1,3-cyclohexadiene on the Ru(0001) surface with 2.0 CH2CHCHCH2/nm² preadsorbed, 1.02 nm² cell, chd: 1,3-cyclohexadiene
functional: rev-vdW-DF2
shortest bond from adsorbate C to surface Ru: 2.18 Å
shortest bond from adsorbate H to surface Ru: 1.96 Å
longest C-C bond length within the adsorbate: 1.52 Å